amorphous ZrO2 on an amorphous Al2O3 substrate, Zr atom (bonded to 5 O at 2.03 to 2.14 Å; 2.1 Å from the defect's centre; 0.9 Å into the amorphous ZrO2 from the interface) at an O vacancy (charge 0; 1.9 Å into the amorphous ZrO2 from the interface) in a stack by r2SCAN ΔSCF on HSE06 geometries (remark: atoms' shifts narrowly missed their lab check; one small model of the interface) -> ΔEB(Zr 3d) relative to the same atom in the defect-free system -1.10 eV